We ran ωB97M-V/SMD//B3LYP-D4 on the aqueous cleavage of the Ge-Ge bond of Ge(GeH3)(OH)2-GeH3 (a cluster model of germanium) by water (helped by ethylenediamine) (associative pathway, 3 additional explicit waters, etchant concentration 1 mol/L) (remark: this method missed its lab check; ωB97M-V's barriers for Ge and SiGe are far above those from measured etch rates) and found that its gas-phase electronic part of the Gibbs energy barrier at 25 °C is 20.7 kJ/mol, its continuum solvation part of the Gibbs energy barrier at 25 °C is 15.4 kJ/mol, its zero-point part of the Gibbs energy barrier at 25 °C is -2.0 kJ/mol, its thermal enthalpy part of the Gibbs energy barrier at 25 °C is -2.9 kJ/mol and its entropic (-TΔS) part of the Gibbs energy barrier at 25 °C is 61.6 kJ/mol.
When the aqueous cleavage of the Ge-Si bond of Ge(OSiH3)2(SiH3)-SiH3 (a cluster model of SiGe under its native oxide) by HF (3 further explicit waters, etchant at 1 mol/L, associative path) is calculated with ωB97M-V/SMD//B3LYP-D4 (remark: this method missed its lab check; ωB97M-V's barriers for Ge and SiGe are far above those from measured etch rates), the gas-phase electronic part of the Gibbs energy barrier at 25 °C is 160.6 kJ/mol, the continuum solvation part of the Gibbs energy barrier at 25 °C is -61.5 kJ/mol, the zero-point part of the Gibbs energy barrier at 25 °C is 3.0 kJ/mol, the thermal enthalpy part of the Gibbs energy barrier at 25 °C is 0.3 kJ/mol and the entropic (-TΔS) part of the Gibbs energy barrier at 25 °C is 53.1 kJ/mol.